DFT results

crystal	case	lab value	theory	lattice parameter along the a axis [angstrom]	cell length c [angstrom]	density [g/cc]	⟨dNN⟩ [angstrom]	minimum distance from Ti to its nearest neighbors [angstrom]	d_max from Ti to its first coordination shell [angstrom]
B11 TiCu	at 3 GPa	TiCu (amorphous) at ambient pressure: density = 6.25 g/cm³; TiCu (B11, P4/nmm) at ambient pressure: a = 3.108 Å	PBE	3.099	5.886	6.545	2.587	2.626	3.140